Simulation summary

Na3IF2 [P-3m1] was studied in r²SCAN, where its lowest optical phonon at the zone centre (negative if imaginary) equals 71.96 cm⁻¹.
Within GGA-PBEsol, the La-Sc-Ni-Al compound LaScNi2Al2 [P-3m1] is found to have a density of states within about 0.2 eV of the Fermi level of 0.802 states/eV per atom, a shear modulus (Hill average) of 17.89 GPa, a Young's modulus (Hill average) of 50.16 GPa, an elastic constant C11 of 152.7 GPa, an elastic constant C12 of 91.84 GPa and an elastic constant C13 of 51.84 GPa.
Within SevenNet-l3i5 (machine-learned potential), Ta2AgPdAl2 [C2/m] is found to have a volume of 16.4 Å³/atom.
Within HSE, CsLiAg2Br4 [I222] is found to have a calculated band gap of 3.40 eV.